First-principles data

Crystal	Space group	Functional	Result
orthorhombic Nd3Co3Ga intermetallic	Cmcm, no. 63	r²SCAN	C11 122 GPa; C12 53.4 GPa; C13 51.3 GPa; C22 83.1 GPa; C23 60.3 GPa; C33 94.8 GPa
Ni2Cu3In	P6/mmm	r²SCAN	Ni 3d projected DOS at the Fermi level (states/eV per Ni atom) 0.64; Cu 3d projected DOS at the Fermi level (states/eV per Cu atom) 0.15; In 5s projected DOS at the Fermi level (states/eV per In atom) 0.057; In 5p projected DOS at the Fermi level (states/eV per In atom) 0.46
orthorhombic ScPd3Cu2 intermetallic	Cmmm, no. 65	r²SCAN	Sc 3d projected DOS at the Fermi level (states/eV per Sc atom) 0.58; Pd 4d projected DOS at the Fermi level (states/eV per Pd atom) 0.17; Cu 3d projected DOS at the Fermi level (states/eV per Cu atom) 0.097
monoclinic potassium silver copper selenide KAg2CuSe2	C2/m, no. 12	HSE	calculated band gap 0.7 eV
monoclinic lead titanium oxide PbTiO3	P2_1/m, no. 11	r²SCAN	C11 117 GPa; C12 52.2 GPa; C13 21.9 GPa; C22 156 GPa; C23 39.6 GPa; C33 65.0 GPa
tetragonal iron cobalt platinum silicide Fe4CoPtSi2	P-4m2, no. 115	r²SCAN	spontaneous magnetization 1.37 T; spin polarization P at the Fermi energy 86 %
orthorhombic Ba3Zn3Al intermetallic	Cmcm, no. 63	r²SCAN	⟨q_Bader⟩(Ba) 1.03 e; ⟨q_Bader⟩(Zn) -0.95 e; ⟨q_Bader⟩(Al) -0.24 e
orthorhombic sodium hafnium fluoride Na3HfF8	Cmcm, no. 63	r²SCAN	spin-orbit-corrected cohesive energy E_coh 4.56 eV per atom